Computed values

compound	symmetry	system	functional	remark	result
Ru2Ni3Al3Si2	Amm2	-	MACE-MPA-0 (machine-learned potential)	-	B_0 206 GPa
Hf6Co4SiGe5	Cm	-	SOGGA	-	cell volume per atom 15.3 A^3/atom
CrBO4	I-4	neutral vacancy on the chromium sublattice, periodic cell with 30 atoms	PBEsol+DMFT	-	largest lasting magnetic moment of any d shell in the paramagnetic regime 0.713 μB; largest instantaneous d-shell magnetic moment 1.767 μB
MgCr3Fe2O8	R3m	neutral vacancy on the iron sublattice (4-fold site), periodic cell with 28 atoms	DFT-HSE06	-	largest on-site spin moment 4.192 μB
Co3PtCu5	Fmm2	-	DFT-r2SCAN	-	cell volume per atom 11.8 A^3/atom
Zr3IrNi2Zn3	P-62m	manganese incorporated on the nickel sublattice, 1 out of 6	DFT-PBEsol	-	density of states N(E) averaged over approximately E_F ± 0.4 eV 0.743 states/eV per atom
Ba2Sr4Bi3O2 (100) surface	I4/mmm	t_film = 7.6 Å	DFT-r2SCAN	doubtful: it includes the strain energy of another functional's geometry	surface energy γ 0.65 J m-2
Co4PdNi (11-20) surface	P3m1	t_film = 7.6 Å	EAM (force field)	-	surface energy γ 2.01 J m-2
ZnGa5O8	I-4m2	neutral vacancy on the gallium sublattice (4-fold site), periodic cell with 28 atoms	SOGGA	-	density of states N(E) averaged over approximately E_F ± 0.4 eV 0.325 states/eV per atom
GaAl2As3	Cmc21	(100) surface, 12.0 Å film	DFT-r2SCAN	-	surface energy γ 0.79 J m-2
SrGeV2O8	P-3	neutral vacancy on the oxygen sublattice (1-fold site), periodic cell with 36 atoms	DFT-HSE06	-	calculated largest gap near E_F 2.346 eV; calculated highest occupied to lowest unoccupied eigenvalue gap 0.994 eV; net spin magnetisation per cell 2 μB; largest on-site spin moment 1.686 μB
TiMn2Ga5 (100) surface	I4/mmm	t_film = 7.6 Å	vdW-DF-C09	-	electron work function 4.37 eV
Fe2NiGa	P4/mmm	platinum incorporated on the nickel sublattice, 25% Pt-doped	DFT-PBEsol	-	lattice constant a 3.525 Å; lattice parameter c 3.814 Å; doped-site bond distance d_avg, averaged over the 12 nearest neighbours 2.606 Å; relative variation of the volume per atom 3.500 %
BaMn3As3 (10-10) surface	P63/m	t_film = 15.0 Å	DFT-HSE06	doubtful: the result may owe much to the strain of another method's geometry	largest on-site spin moment 3.644 μB
FeIr3Zn2	Cmmm	-	DFT-r2SCAN	-	calculated energy band gap 0.00 eV
Ca3YPt4	I4/mmm	neutral vacancy on the yttrium sublattice, 32-atom supercell, elemental reference states	DFT-PBEsol	doubtful	defect formation enthalpy ΔH_f 4.59 eV
La2SeF2Cl2	R-3m	ultrathin sheet, 2-layer	DFT (LDA)	-	m_h* (harmonic average over directions) 0.591 m₀
SrZnC2N4	P21/m	neutral Zn vacancy, 32-atom cell	DFT-HSE06	-	calculated largest gap near E_F 3.386 eV; calculated highest occupied to lowest unoccupied eigenvalue gap 0.441 eV; net spin magnetisation per cell 2 μB; largest on-site spin moment 0.161 μB
Sr2HfPtO6	C2/m	bismuth incorporated on the hafnium sublattice, 1 out of 4	rev-vdW-DF2	doubtful: it includes the strain energy of another functional's geometry	energy of substitution 8.81 eV
BaSr2Ca4 (11-20) surface	P3m1	t_film = 10.0 Å	r²SCAN+SOC	doubtful: it includes the strain energy of another functional's geometry	surface energy γ 0.44 J m-2
SrCuGe	P63/mmc	(11-20) surface, 6.2 Å film	DFT-r2SCAN	-	density of states N(E) averaged over approximately E_F ± 0.2 eV 0.671 states/eV per atom
CuAlSeTe	Cc	phosphorus incorporated on the tellurium sublattice, 1 out of 10	DFT-r2SCAN	-	lattice constant a 8.181 Å; b-axis length 8.179 Å; lattice parameter c 6.996 Å; doped-site bond distance d_avg, averaged over the 4 nearest neighbours 2.282 Å; relative variation of the volume per atom -1.710 %
NiCu2Al	R3m	(11-20) surface, 7.9 Å film	N12	-	density of states N(E) averaged over approximately E_F ± 0.2 eV 0.489 states/eV per atom
PVS4	C2/m	ultrathin sheet, layer number N = 1	HSE12s	-	largest on-site spin moment 1.866 μB
ordered Cd0.75Zn0.25S0.75Te0.25	Cm	-	DFT-PBEsol	-	wavenumber of the lowest-lying optical phonon at the Brillouin zone centre (negative if imaginary) 30.18 cm^-1
Ag2Cu7	R-3	-	HSE12s	-	density of states N(E) averaged over approximately E_F ± 0.4 eV 0.223 states/eV per atom
YbB2	P6/mmm	gallium incorporated on the boron sublattice, 1 out of 36	DFT-HSE06	doubtful: it includes the strain energy of another functional's geometry	energy of substitution 0.64 eV
Y5AgZn2	Fmmm	neutral vacancy on the yttrium sublattice (15-fold site), 32-atom supercell, elemental reference states	DFT (LDA)	doubtful: it includes the strain energy of another functional's geometry	defect formation enthalpy ΔH_f 2.49 eV
ordered Hf0.5Ti0.5NbO4	Pm	selenium incorporated on the oxygen sublattice (site 1 of 8), 1 out of 16	DFT-PBEsol	-	energy of substitution 3.36 eV
BaAlSnH	P3m1	neutral vacancy on the tin sublattice, periodic cell with 36 atoms	DFT-r2SCAN	doubtful	net spin magnetisation per cell 0.500 μB; largest on-site spin moment 0.011 μB
Sr2Bi2O5	Pnma	-	DFT-HSE06	-	calculated largest gap near E_F 3.257 eV; calculated highest occupied to lowest unoccupied eigenvalue gap 3.257 eV
YB4	P4/mbm	vanadium incorporated on the yttrium sublattice, 1 out of 8	PET-OMat-S (machine-learned potential)	-	energy of substitution 3.92 eV